AlGaS2Se (space group Cmc21) by r2SCAN -> m_h* (harmonic average over directions) 0.816 m_e
SnGe3SSe3 (space group I4mm) by r2SCAN -> m_h* (harmonic average over directions) 1.105 m_e, median energy of optical excitations 2.023 eV